Computed values

1. HfZr2Se3Te3 (No. 8): LDA DOS near EF (about ±0.2 eV) 0.211 states/eV per atom
2. Y2NiAg (No. 38), +6.75% shear strain between [001] and [100]: PBEsol lowest zone-centre optic mode frequency (negative when imaginary) 93.69 1/cm